{"formula": "Sc12Co4IrSn", "sg": "Immm", "xc": "r²SCAN", "remark": "the magnetic order is undecided", "largest atomic magnetic moment [Bohr magnetons]": 0.45, "μ0M [T]": 0.00, "abs(P(EF)) [%]": 1, "energy of the lowest non-ferromagnetic order relative to the ferromagnetic state [meV per magnetic atom]": 0.0}
{"formula": "Ni3Ga2Ge", "sg": "P6/mmm", "case": "(0001) surface, another cut, no spin", "xc": "r²SCAN", "WF [eV]": 4.52}
{"formula": "Ag₂₄TaO₄(PO₄)₇(110) surface", "sg": "I23", "xc": "r²SCAN", "surface energy γ [J/m²]": 0.46}
{"formula": "NaBa₈Cu₃(AsO₄)₇(SO₄)", "sg": "P1", "xc": "r²SCAN+U", "remark": "without LO-TO splitting", "highest phonon wavenumber at q = 0 (without LO–TO splitting) [cm⁻¹]": 1165}
{"formula": "Sr₂MnTiO₆", "sg": "P4/mmm", "xc": "r²SCAN", "largest atomic magnetic moment [Bohr magnetons]": 2.41, "μ0M [T]": 0.00, "energy of the lowest non-ferromagnetic order relative to the ferromagnetic state [meV per magnetic atom]": -56}
{"formula": "Er₂RhSi₃(101̄2) surface", "sg": "P6₃/mmc", "xc": "r²SCAN", "surface energy γ [J/m²]": 1.65}
{"formula": "Li₇BiS₂", "sg": "C2/m", "case": "neutral missing sulfur atom", "xc": "r²SCAN+rVV10", "vacancy-induced change in total magnetic moment [Bohr magnetons]": 0.00}
{"formula": "Co2Ni5Al", "sg": "P4/mmm", "case": "elements: metals", "xc": "r²SCAN", "lowest energy change on exchanging the positions of two dissimilar atoms [eV]": 0.16}
{"formula": "BaLa₂Fe₂O₇(001) surface", "sg": "P4₂/mnm", "xc": "r²SCAN+U", "surface energy γ [J/m²]": 0.98}
{"formula": "Mn₂FeN₃(001) surface", "sg": "I4/mmm", "xc": "r²SCAN", "remark": "on (001), O next to Mn, H to Mn and N", "H₂O dissociation barrier starting from the gas-phase molecule at the r2SCAN level [eV]": 0.01, "energy barrier for H₂O dissociation from the molecularly adsorbed state (r²SCAN) [eV]": 0.41, "r2SCAN saddle-point energy for H₂O dissociation [eV]": 0.01}
{"formula": "TiTa₃S₆(100) surface", "sg": "Pmma", "case": "slab: large", "xc": "r²SCAN", "meta-GGA (r2SCAN) adsorption energy for *H [eV]": -0.48}
{"formula": "W₇OsC₈", "sg": "P6̄m2", "case": "neutral missing carbon atom", "xc": "r²SCAN", "vacancy-induced change in total magnetic moment [Bohr magnetons]": 0.00}
{"formula": "Ag₂PbMgS₄(101) surface", "sg": "I4̄", "xc": "r²SCAN+rVV10", "surface energy γ [J/m²]": 0.50}
{"formula": "ScPt2In2", "sg": "Pmmn", "case": "(012) surface", "xc": "r²SCAN", "surface energy γ [J/m²]": 1.11}
{"formula": "Ti₅Al₃N₃", "sg": "P3m1", "xc": "HSE06", "calculated band-gap energy [eV]": 0.00}
{"formula": "TiCuAg₂", "sg": "P4/nmm", "xc": "r²SCAN", "modulus of elasticity in shear [GPa]": 39, "Young's modulus of elasticity [GPa]": 105}